Simulation summary

monoclinic K2CaP2O7 [P2_1/c, monoclinic] | r2SCAN+SOC | magnitude of the valence-band spin splitting: 0.00 meV | VB spin-splitting coefficient α: 0.00 eV Å | conduction band spin-splitting energy: 0.00 meV | k-linear conduction-band spin-splitting coefficient: 0.00 eV Å
cubic SrIn2O4 [Fd-3m, cubic] | r²SCAN | ratio of bulk modulus to shear modulus: 4.18 | longitudinal acoustic velocity: 5.34 km/s | shear wave velocity: 2.27 km/s | Debye sound velocity vD: 2.57 km/s | Debye temperature θD: 309 K | minimal lattice thermal conductivity (k_min): 0.90 W/m·K